Computed values

1. Ruddlesden–Popper O₇Sr₃V₂, bands: r2scan, kelvin: 600: r2SCAN+DMFT on the frontier bands at 600 K, paramagnetic long-time local moment m_z (frontier-band DMFT, PM phase) 1 Bohr magnetons